Calculated properties

According to r²SCAN, ZrAu in P4/mmm has a colour parameter L* of 76, a CIELAB red-green coordinate a* of 5, a CIELAB b* of 7 and a C*ab of 8.
According to r²SCAN, SrMgIn6 in P4/mmm has a colour parameter L* of 87, a CIELAB red-green coordinate a* of 0.00, a CIELAB b* of 0.00 and a C*ab of 0.00.
At the r²SCAN level, BaCaMg in P4/nmm shows a colour parameter L* of 88, a CIELAB red-green coordinate a* of -8, a CIELAB b* of 16 and a C*ab of 18.
At the r²SCAN level, YMg4Rh2 in P42/mnm shows a colour parameter L* of 83, a CIELAB red-green coordinate a* of 1, a CIELAB b* of 2 and a C*ab of 3.
At the r²SCAN+rVV10 level, triclinic C16H8Br4I3S12 in P-1 shows a colour parameter L* of 53, a CIELAB red-green coordinate a* of -10, a CIELAB b* of 4 and a C*ab of 11.
At the r²SCAN level, tetragonal Hf2Pd9Sb in P4/mmm shows a colour parameter L* of 81, a CIELAB red-green coordinate a* of -1, a CIELAB b* of -2 and a C*ab of 2.
According to r²SCAN, orthorhombic Hf2Zr3Zn3 in Immm has a colour parameter L* of 79, a CIELAB red-green coordinate a* of 0.00, a CIELAB b* of 1 and a C*ab of 1.
At the r²SCAN level, tetragonal Sc5PtCu2 in I4/mcm shows a colour parameter L* of 77, a CIELAB red-green coordinate a* of 0.00, a CIELAB b* of 11 and a C*ab of 11.
According to r²SCAN, Pd2Cu2Au7 in Immm has a colour parameter L* of 81, a CIELAB red-green coordinate a* of 0.00, a CIELAB b* of 5 and a C*ab of 5.
According to r²SCAN, rhombohedral Ag6Zn2Al3 in R-3m has a colour parameter L* of 92, a CIELAB red-green coordinate a* of 0.00, a CIELAB b* of 3 and a C*ab of 3.
At the r²SCAN level, CrPd3Pt4 in I4/mmm shows a colour parameter L* of 88, a CIELAB red-green coordinate a* of 0.00, a CIELAB b* of 4 and a C*ab of 4.
At the r²SCAN level, rhombohedral Y2MoRu3 in R-3m shows a colour parameter L* of 83, a CIELAB red-green coordinate a* of -1, a CIELAB b* of 0.00 and a C*ab of 1.